crystal; symmetry; theory; average volume per atom [A^3/atom]
Ta2Mo4C3N3; P3m1; MACE-MPA-0 (machine-learned potential); 10.4
trigonal Hf3S3Se2Te; P3m1, #156; rVV10; 25.1